First-principles data

monoclinic Y3LaTeSe3At4 [Cm] by PET-MAD-S 1.6+D3(BJ) (machine-learned potential) → K_0 22 GPa
monoclinic ordered TiTe0.75Se0.25 [C2] by HSE → K_0 109 GPa
NbSeS4 [C2/c] by LDA+SOC → density of states within about 0.4 eV of the Fermi energy 0.337 states/eV per atom
monoclinic Ga2PtRh3 [P2/m] by TM → calculated energy gap 0.0 eV
Sr2Cu2HfSe5 [C2/m] by PET-MAD-S 1.6 (machine-learned potential) → Voigt–Reuss–Hill shear modulus 25.46 GPa, isotropic Young's modulus in the Voigt–Reuss–Hill (VRH) scheme 65.43 GPa, Poisson's ratio (Voigt–Reuss–Hill average) 0.285, polycrystalline longitudinal sound velocity 3.698 km s⁻¹, transverse elastic wave velocity in the polycrystal 2.028 km s⁻¹, θ_D from elastic constants 235.0 K
InSnF5 [Immm], +0.75% biaxial strain in the (001) plane by DD-RSH-CAM → calculated E_g (direct) 5.863 eV
tetragonal NiPd2 [I4/mmm], +3% [001] uniaxial strain by r²SCAN (remark: without LO-TO splitting) → highest Γ-point phonon frequency 231 cm^-1
tetragonal KCl2F [P4/mmm] by r²SCAN (remark: doubtful: two programs disagree under PBEsol) → static dielectric constant κ 14
trigonal VZr2S2Se4 [P3m1] by LDA → volume 21 Å³/atom
trigonal Zr4Ge2CN [P-3m1] by r2SCAN+SOC → ΔE_f -1.1 eV atom⁻¹
HfO2 [Pca21], +1% uniaxial strain along [100], other dimensions held by LAK → calculated energy gap 5.1 eV; vs experiment: HfO2 (phase not stated): band gap = 6.0 eV (gate dielectric)
rhombohedral NiIrNa2 [R3m] by vdW-DF2 → calculated energy gap 0.0 eV